When the (11-20) surface of Ba2AuCu (space group R3m) (4.5 Å film) is calculated with HSE06, the theoretical electronic band gap is 0.00 eV.

When AgI (phase not stated) is measured, the band gap is 2.8 eV (298 K). When 4H-AgI is calculated with optPBE-vdW, the theoretical electronic band gap is 1.54 eV.

We ran PBEsol on a (0001)-oriented hexagonal Ge1 Ir1 Zn2 surface (space group P6$_3$/mmc, no. 194) (d$_{slab}$ = 16.4 Å) and found that its theoretical electronic band gap is 0.00 eV.

When a (0 0 1)-oriented orthorhombic Ge2 Sn1 surface (space group Imma, no. 74) (hydrogen-terminated film, 12.0 Å thick) is calculated with HSE06, the theoretical electronic band gap is 0.68 eV.